Simulation summary

Calculations on interstitial Si in As2Se3 (space group C2/m) (in the growth that favours it most, with chemical potentials relative to the elements of -1.1 eV for Si) with r2SCAN+rVV10 with HSE06 band edges (remark: a lower state may be missing; not checked against measurements) yield a defect formation energy at the valence band maximum (q = 0) of 1.84 eV.